Computed values

Crystal, Space group, System, Method, Remark, Result
LuVO₃(001) surface, Pnma, slab thickness = 5.1 Å, PBEsol, -, density of states within about 0.2 eV of the Fermi level 0.559 states/eV per atom; spin polarisation near the Fermi level 98.95 %; largest spin moment on one atom 1.450 μB
La₈SiSb₅, I4̄, "neutral Si-on-Sb antisite defect (site 1 of 2), relative to the pure elements, supercell of 28 atoms", HSE06, doubtful: it includes the strain energy of another functional's geometry, formation energy 1.4 eV
Ba5Ca, Amm2, "neutral Ca-on-Ba antisite (site 1 of 5), 36-atom cell, Ca-rich", HSE06, doubtful: it includes the strain energy of another functional's geometry, formation energy 0.1 eV
SrPt₃Ga₂, P6/mmm, "neutral Ga-site vacancy, relative to the pure elements, supercell of 36 atoms", MACE-MPA-0 (machine-learned potential), -, formation energy 1.6 eV